Calculations on trigonal BaSb2O6(10-12) covered by cubic ZrO2(110) with r2SCAN+rVV10 yield an interfacial work of separation of 1.93 J m-2, a closest atomic contact across the interface of 1.97 Å and an interface dipole (ID) of -0.82 eV. Calculations on YGa2 on top of 4H-SiC(0001) with r2SCAN yield an interfacial energy of 1.71 J m-2.